DFT results

formula, functional, remark, energy barrier for the surface reaction from the adsorbed initial state [eV]
the reaction CF3C(O)CC(CF3)O* → CC(CF3)O* + CF3CO* on Ru(0001), r²SCAN+rVV10//rev-vdW-DF2, the same calculation in rev-vdW-DF2 missed its lab check, 0.67
the reaction Mo(C6H6)* → Mo(cyclo[CCHCHCHCHCH])* + H* on Mo(111), RPBE//rev-vdW-DF2, -, 1.28